formula  space group  system  theory  result
Ca2Y3Ni3Si7  Amm2, No. 38  -  r²SCAN  magnetic moment per atom 0.00 μB/atom
AlNbCl8  Cmcm, No. 63  -  r2SCAN+rVV10  mean atomic volume 26.6 A^3/atom
Al3BO6  Pmn21, No. 31  -  r2SCAN+U  mean atomic volume 8.4 A^3/atom
MnPdZnAl  F-43m, No. 216  -  r²SCAN  mean atomic volume 14.4 A^3/atom
Ti2RhIrBi2  P-4m2, No. 115  -  r2SCAN+D4  ρ 11.09 g/cc; E_hull (compound itself excluded from the hull) 39 meV atom⁻¹
NiGeAs  Pmn21, No. 31  -  r²SCAN  mean atomic volume 15.6 A^3/atom
ZrTiI4  Pmn21, No. 31  -  r2SCAN+rVV10  magnetic moment per atom 0.00 μB/atom
Li6MgPb2  P3m1, No. 156  -  r²SCAN  elastic shear modulus 24.8 GPa; elastic modulus 58 GPa
ScCoGa  Pnma, No. 62  -  r²SCAN  mean atomic volume 15.4 A^3/atom
Ce2N2Se  P-3m1  -  r²SCAN  bulk modulus 113 GPa
VOF2  Cc, No. 9  -  r²SCAN  maximum altermagnetic splitting ΔE_max 0.02 eV; average altermagnetic (AM) splitting of opposite-spin bands 0.006 eV; energy gain of the most stable altermagnetic configuration over the lowest non-altermagnetic one 0.0 meV per magnetic atom
ScOs2Si2  Pbcm, No. 57  -  r²SCAN  magnetic moment per atom 0.00 μB/atom
Be6Ti5N9  R-3m, No. 166  -  r²SCAN  mean atomic volume 8.2 A^3/atom
CsScP2O7  P312, No. 149  -  r²SCAN  ρ 3.60 g/cc; E_hull (compound itself excluded from the hull) 96 meV atom⁻¹; atomization energy per atom 5.64 eV per atom
Pt2B  Cmc21, No. 36  non-spin-polarized  r²SCAN  calculated band gap 0.00 eV
Tl2FeF5  Cmc21, No. 36  -  PBE  calculated smallest valence-to-conduction band separation at the same k-point 1.57 eV